Calculated properties

| crystal | case | theory | remark | result |
|---|---|---|---|---|
| hydroxylated α-Al2O3(0001), with 15.3 bridging OH per nm² | band of the O-H stretch of OH bonded to two Al (the higher in wavenumber of 2 such; 3 modes per cell) at the reacting site before the step O-H* + MoF6 → O-MoF5* + HF, 1.4 nm² cell | rev-vdW-DF2 | not checked against measurements | infrared intensity (per cell, field normal to the surface) 31 km/mol |
| otherwise H-covered Si(001)-2×1 | band of the umbrella of SiH3 bonded to Ge (2 modes per cell) at the reacting site after the step Si2H6(g) → SiH3* + SiH3* (at the two atoms of one dimer (bare Ge and bare Ge)), 2.4 nm² cell | PBEsol | not checked against measurements; the product may have lower forms | infrared intensity (per cell, field normal to the surface) 190 km/mol |
| clean (0001) surface of ruthenium | band of the antisymmetric N-H stretch of NH2 bonded to N and Ru (one mode per cell) at the reacting site after the step N2H4 → NHNH2* + H* (N2H4 dissociates at a bond to H), 1.0 nm² cell | rev-vdW-DF2 | not checked against measurements; the product may have lower forms | infrared intensity (per cell, field normal to the surface) 0.0 km/mol |
| hydroxyl-covered monoclinic HfO$_{2}$(001) with 7.6 bridged OH groups per nm² | band of the bend of OH bonded to two Hf (the 2nd highest in wavenumber of 3 such; one mode per cell) at the reacting site after the step O-H* + SiMe3(NMe2) → O-SiMe3* + HNMe2, 1.1 nm² cell | rev-vdW-DF2 | not checked against measurements; the product may have lower forms | infrared intensity (per cell, field normal to the surface) 0.0 km/mol |
| (0001) surface of β-Si$_{3}$N$_{4}$ bearing 6.0 NH$_{2}$ and 6.0 NH per square nanometer | band of the symmetric N-H stretch of hydrogen-bonded NH2 bonded to Si (one mode per cell) at the reacting site before the step N-MoF5* + NH3 → N-MoF4(NH2)* + HF (earlier: MoF6 binds at N-H and loses F as HF; one surface proton had also moved), 1.5 nm² cell | PBEsol | not checked against measurements | infrared intensity (per cell, field normal to the surface) 0.3 km/mol |
| α-cristobalite SiO$_{2}$(101) slab bearing 4.9 single silanols (≡Si-OH) per square nanometer of surface | band of the bend of CH bonded to two C (the 5th highest in wavenumber of 7 such; one mode per cell) at the reacting site after the step O-H* + SiPh(OMe)3 → O-SiPh(OMe)2* + MeOH, 1.6 nm² cell | r2SCAN+rVV10 | not checked against measurements; the product may have lower forms | infrared intensity (per cell, field normal to the surface) 0.0 km/mol |
| (NH$_{2}$ + H)/AlN(10$\bar{1}$0) at full coverage (one NH$_{2}$ atop each surface Al, one H atop each surface N) | band of the symmetric C-H stretch of CH3 bonded to C (3 modes per cell) at the reacting site after the step N-H* + Hf(NEtMe)4 → N-Hf(NEtMe)3* + HNEtMe, 0.9 nm² cell | PBEsol | not checked against measurements; the product may have lower forms | infrared intensity (per cell, field normal to the surface) 3.8 km/mol |
| Ge(001)-2x1 with a chemisorbed H layer | band of the antisymmetric Ge-H stretch of GeH2 bonded to two Ge (2 modes per cell) at the reacting site before the step H* + H* → H2(g) (with both atoms from the first of two neighbouring top atoms that aren't dimerised (GeH-H and GeH-H); each site atom also has an outer H), 2.6 nm² cell | PBEsol | not checked against measurements; rough, from few k-points | infrared intensity (per cell, summed over both in-plane directions) 460 km/mol |